Calculated properties

crystal, symmetry, theory, remark, V/N [Å³/atom]
Zn₂LaBaSi₂, "P3̄m1, No. 164", PBEsol, -, 23.7
ZrSn3S4Se4, P3m1, SCAN+rVV10, -, 24.8
LiSeO₃F, "C2/m, No. 12", r2SCAN+D3(BJ), -, 13.4
Nb₄C₃, "I4/mmm, No. 139", PBEsol, -, 12.4
HfZr2MoN4, Pmmm, SevenNet-l3i5 (machine-learned potential), -, 11.8
Zn₄Cu₂GeSi, "P6̄m2, No. 187", SOGGA, -, 14.3
Al₆Cu₅Co, "C2/m, No. 12", MACE-MPA-0 (machine-learned potential), doubtful: it relaxed to a cell whose proportions differ from the given one's by over 8%, 13.0
VAgCu₂Te₄, "P4̄2m, No. 111", LDA, -, 25.1